{"compound": "BaTiRuP₂", "space_group": "I-4m2, no. 119", "method": "r²SCAN", "interband imaginary permittivity ε″ at 0.5 eV": 10, "interband imaginary permittivity ε″ at 0.75 eV": 11, "interband imaginary permittivity ε″ at 1 eV": 17, "interband imaginary permittivity ε″ at 1.25 eV": 17, "interband imaginary permittivity ε″ at 1.5 eV": 15, "interband imaginary permittivity ε″ at 2 eV": 14}
{"compound": "SrMgRh", "space_group": "Pnma, no. 62", "method": "r²SCAN", "interband imaginary permittivity ε″ at 0.5 eV": 59, "interband imaginary permittivity ε″ at 0.75 eV": 32, "interband imaginary permittivity ε″ at 1 eV": 25, "interband imaginary permittivity ε″ at 1.25 eV": 27, "interband imaginary permittivity ε″ at 1.5 eV": 22, "interband imaginary permittivity ε″ at 2 eV": 16}
{"compound": "YCo₂Zn₅", "space_group": "Immm, no. 71", "method": "r²SCAN", "interband imaginary permittivity ε″ at 3 eV": 10, "interband imaginary permittivity ε″ at 5 eV": 7.4}
{"compound": "La₄N₃S", "space_group": "R-3m, no. 166", "method": "r²SCAN", "interband imaginary permittivity ε″ at 3 eV": 4.3, "interband imaginary permittivity ε″ at 5 eV": 6.4}
{"compound": "LaPt₂", "space_group": "P6/mmm, no. 191", "method": "r²SCAN", "interband imaginary permittivity ε″ at 0.5 eV": 17, "interband imaginary permittivity ε″ at 0.75 eV": 7.5, "interband imaginary permittivity ε″ at 1 eV": 4.6, "interband imaginary permittivity ε″ at 1.25 eV": 4.9, "interband imaginary permittivity ε″ at 1.5 eV": 13, "interband imaginary permittivity ε″ at 2 eV": 24}
{"compound": "Pt₆Ga₈Al", "space_group": "R-3, no. 148", "method": "r²SCAN", "interband imaginary permittivity ε″ at 0.5 eV": 32, "interband imaginary permittivity ε″ at 0.75 eV": 23, "interband imaginary permittivity ε″ at 1 eV": 13, "interband imaginary permittivity ε″ at 1.25 eV": 11, "interband imaginary permittivity ε″ at 1.5 eV": 12, "interband imaginary permittivity ε″ at 2 eV": 16}
{"compound": "titanium dodecaberyllide (TiBe₁₂)", "space_group": "I4/mmm, no. 139", "method": "r²SCAN", "interband imaginary permittivity ε″ at 3 eV": 13, "interband imaginary permittivity ε″ at 5 eV": 13}
{"compound": "BiIn₂Te₃", "space_group": "Immm, no. 71", "method": "r2SCAN+rVV10", "interband imaginary permittivity ε″ at 0.5 eV": 49, "interband imaginary permittivity ε″ at 0.75 eV": 40, "interband imaginary permittivity ε″ at 1 eV": 34, "interband imaginary permittivity ε″ at 1.25 eV": 38, "interband imaginary permittivity ε″ at 1.5 eV": 31, "interband imaginary permittivity ε″ at 2 eV": 26}
{"compound": "ScTi₂W", "space_group": "P4/mmm, no. 123", "method": "r²SCAN", "interband imaginary permittivity ε″ at 0.5 eV": 50, "interband imaginary permittivity ε″ at 0.75 eV": 43, "interband imaginary permittivity ε″ at 1 eV": 30, "interband imaginary permittivity ε″ at 1.25 eV": 24, "interband imaginary permittivity ε″ at 1.5 eV": 21, "interband imaginary permittivity ε″ at 2 eV": 20}
{"compound": "Zr6RuPd", "space_group": "I4/mmm", "method": "r²SCAN", "interband imaginary permittivity ε″ at 3 eV": 16, "interband imaginary permittivity ε″ at 5 eV": 9.9}
{"compound": "Ni3Ir", "space_group": "Pm-3m", "method": "r²SCAN", "interband imaginary permittivity ε″ at 0.5 eV": 84, "interband imaginary permittivity ε″ at 0.75 eV": 49, "interband imaginary permittivity ε″ at 1 eV": 47, "interband imaginary permittivity ε″ at 1.25 eV": 44, "interband imaginary permittivity ε″ at 1.5 eV": 33, "interband imaginary permittivity ε″ at 2 eV": 26}
{"compound": "ScHf₃C₂Se₂", "space_group": "P3m1, no. 156", "method": "r²SCAN", "interband imaginary permittivity ε″ at 0.5 eV": 33, "interband imaginary permittivity ε″ at 0.75 eV": 22, "interband imaginary permittivity ε″ at 1 eV": 16, "interband imaginary permittivity ε″ at 1.25 eV": 17, "interband imaginary permittivity ε″ at 1.5 eV": 19, "interband imaginary permittivity ε″ at 2 eV": 11}
{"compound": "BaAu₄Al₄", "space_group": "P4₂/nmc, no. 137", "method": "r²SCAN", "interband imaginary permittivity ε″ at 0.5 eV": 93, "interband imaginary permittivity ε″ at 0.75 eV": 49, "interband imaginary permittivity ε″ at 1 eV": 37, "interband imaginary permittivity ε″ at 1.25 eV": 31, "interband imaginary permittivity ε″ at 1.5 eV": 24, "interband imaginary permittivity ε″ at 2 eV": 17}
{"compound": "Bi₂Cu₂InO₄S₂", "space_group": "I4/mmm, no. 139", "method": "r2SCAN+rVV10", "interband imaginary permittivity ε″ at 3 eV": 0.94, "interband imaginary permittivity ε″ at 5 eV": 7.1}
{"compound": "Sc₂MgFeC", "space_group": "P4/mmm, no. 123", "method": "r²SCAN", "interband imaginary permittivity ε″ at 3 eV": 11, "interband imaginary permittivity ε″ at 5 eV": 6.1}
{"compound": "Ni₄ZnGa₃", "space_group": "P4/mmm, no. 123", "method": "r²SCAN", "interband imaginary permittivity ε″ at 0.5 eV": 9.5, "interband imaginary permittivity ε″ at 0.75 eV": 3.4, "interband imaginary permittivity ε″ at 1 eV": 3.6, "interband imaginary permittivity ε″ at 1.25 eV": 5.6, "interband imaginary permittivity ε″ at 1.5 eV": 7.3, "interband imaginary permittivity ε″ at 2 eV": 8.3}
{"compound": "La₂Pd₃Ga₄Si", "space_group": "P-4m2, no. 115", "method": "r²SCAN", "interband imaginary permittivity ε″ at 3 eV": 9.1, "interband imaginary permittivity ε″ at 5 eV": 7.7}
{"compound": "Hf3TiC4", "space_group": "Cmmm", "method": "r²SCAN", "interband imaginary permittivity ε″ at 3 eV": 12, "interband imaginary permittivity ε″ at 5 eV": 9.4}
{"compound": "Ag₂Au₈Zn₃", "space_group": "Cmmm, no. 65", "method": "r²SCAN", "interband imaginary permittivity ε″ at 0.5 eV": 101, "interband imaginary permittivity ε″ at 0.75 eV": 53, "interband imaginary permittivity ε″ at 1 eV": 36, "interband imaginary permittivity ε″ at 1.25 eV": 24, "interband imaginary permittivity ε″ at 1.5 eV": 16, "interband imaginary permittivity ε″ at 2 eV": 9.1}
{"compound": "Mg2Zn3Ga4", "space_group": "Fmmm", "method": "r²SCAN", "interband imaginary permittivity ε″ at 3 eV": 8.4, "interband imaginary permittivity ε″ at 5 eV": 1.6}
{"compound": "RuAl6", "space_group": "Cmcm", "method": "r²SCAN", "interband imaginary permittivity ε″ at 3 eV": 27, "interband imaginary permittivity ε″ at 5 eV": 9.1}
{"compound": "BaIrAl₉", "space_group": "P6₃/mmc, no. 194", "method": "r²SCAN", "interband imaginary permittivity ε″ at 0.5 eV": 52, "interband imaginary permittivity ε″ at 0.75 eV": 49, "interband imaginary permittivity ε″ at 1 eV": 47, "interband imaginary permittivity ε″ at 1.25 eV": 49, "interband imaginary permittivity ε″ at 1.5 eV": 35, "interband imaginary permittivity ε″ at 2 eV": 31}
{"compound": "Y₃WB₇", "space_group": "Cmcm, no. 63", "method": "r²SCAN", "interband imaginary permittivity ε″ at 0.5 eV": 55, "interband imaginary permittivity ε″ at 0.75 eV": 24, "interband imaginary permittivity ε″ at 1 eV": 22, "interband imaginary permittivity ε″ at 1.25 eV": 20, "interband imaginary permittivity ε″ at 1.5 eV": 16, "interband imaginary permittivity ε″ at 2 eV": 13}
{"compound": "La₃Ge₂Si₄", "space_group": "C2/m, no. 12", "method": "r²SCAN", "interband imaginary permittivity ε″ at 0.5 eV": 61, "interband imaginary permittivity ε″ at 0.75 eV": 38, "interband imaginary permittivity ε″ at 1 eV": 34, "interband imaginary permittivity ε″ at 1.25 eV": 29, "interband imaginary permittivity ε″ at 1.5 eV": 26, "interband imaginary permittivity ε″ at 2 eV": 16}
{"compound": "HfN", "space_group": "P63/mmc", "method": "r²SCAN", "interband imaginary permittivity ε″ at 0.5 eV": 14, "interband imaginary permittivity ε″ at 0.75 eV": 33, "interband imaginary permittivity ε″ at 1 eV": 33, "interband imaginary permittivity ε″ at 1.25 eV": 29, "interband imaginary permittivity ε″ at 1.5 eV": 29, "interband imaginary permittivity ε″ at 2 eV": 30}
{"compound": "Co₃Pt", "space_group": "I4/mmm, no. 139", "method": "r²SCAN", "interband imaginary permittivity ε″ at 3 eV": 16, "interband imaginary permittivity ε″ at 5 eV": 6.4}
{"compound": "WMo3Cr4", "space_group": "Pmmm", "method": "r²SCAN", "interband imaginary permittivity ε″ at 0.5 eV": 18, "interband imaginary permittivity ε″ at 0.75 eV": 24, "interband imaginary permittivity ε″ at 1 eV": 25, "interband imaginary permittivity ε″ at 1.25 eV": 45, "interband imaginary permittivity ε″ at 1.5 eV": 44, "interband imaginary permittivity ε″ at 2 eV": 34}
{"compound": "PdAuSe₂", "space_group": "R-3m, no. 166", "method": "r²SCAN", "interband imaginary permittivity ε″ at 0.5 eV": 27, "interband imaginary permittivity ε″ at 0.75 eV": 8.6, "interband imaginary permittivity ε″ at 1 eV": 3.7, "interband imaginary permittivity ε″ at 1.25 eV": 8.6, "interband imaginary permittivity ε″ at 1.5 eV": 11, "interband imaginary permittivity ε″ at 2 eV": 15}
{"compound": "LiLaSb₂", "space_group": "P4/nmm, no. 129", "method": "r2SCAN+rVV10", "interband imaginary permittivity ε″ at 0.5 eV": 15, "interband imaginary permittivity ε″ at 0.75 eV": 14, "interband imaginary permittivity ε″ at 1 eV": 7.4, "interband imaginary permittivity ε″ at 1.25 eV": 6.7, "interband imaginary permittivity ε″ at 1.5 eV": 6.4, "interband imaginary permittivity ε″ at 2 eV": 9.5}
{"compound": "CaZrIr₄Si₄", "space_group": "P4/mmm, no. 123", "method": "r²SCAN", "interband imaginary permittivity ε″ at 3 eV": 12, "interband imaginary permittivity ε″ at 5 eV": 9.3}
{"compound": "PtBiAs", "space_group": "P2₁3, no. 198", "method": "r²SCAN", "interband imaginary permittivity ε″ at 0.5 eV": 27, "interband imaginary permittivity ε″ at 0.75 eV": 39, "interband imaginary permittivity ε″ at 1 eV": 26, "interband imaginary permittivity ε″ at 1.25 eV": 37, "interband imaginary permittivity ε″ at 1.5 eV": 33, "interband imaginary permittivity ε″ at 2 eV": 32}
{"compound": "MgAg4Ga2", "space_group": "Fddd", "method": "r²SCAN", "interband imaginary permittivity ε″ at 3 eV": 7.8, "interband imaginary permittivity ε″ at 5 eV": 2.9}